Computed values

Crystal, Symmetry, Theory, Result
Rb2Ba2NpO6, C2/m, r2SCAN, size of the spin moment per neptunium atom with spin-orbit interaction included 0.95 Bohr magnetons; net spin moment μS from a spin-orbit calculation 0.95 μB per formula unit
NiPt2Zn, P4/mmm, r2SCAN, size of the spin moment per nickel atom with spin-orbit interaction included 0.86 Bohr magnetons; size of the spin moment per platinum atom with spin-orbit interaction included 0.19 Bohr magnetons; net spin moment μS from a spin-orbit calculation 1.16 μB per formula unit